Calculated properties

According to r2SCAN molecular dynamics, the recoil ejection of OH from the surface of chlorinated α-Al2O3(0001), with 5.1 terminal Cl and 5.1 bridging OH per nm² (kick along the outward normal to the group OH as a whole, which has 3 O-Al bonds to the surface and whose O lies 2.63 Å below the highest atom, 1.37 nm² cell at 0 K, one trajectory after a recoil of 10.66 eV) has an OH center-of-mass kinetic energy along the surface normal at 4.97 fs of 9.66 eV, an OH center-of-mass kinetic energy along the surface normal at 10.11 fs of 7.46 eV, an OH center-of-mass kinetic energy along the surface normal at 16.09 fs of 4.45 eV, an OH center-of-mass kinetic energy along the surface normal at 24.46 fs of 2.25 eV, an OH center-of-mass kinetic energy along the surface normal at 36.46 fs of 1.30 eV and an OH center-of-mass kinetic energy along the surface normal at 49.96 fs of 1.13 eV.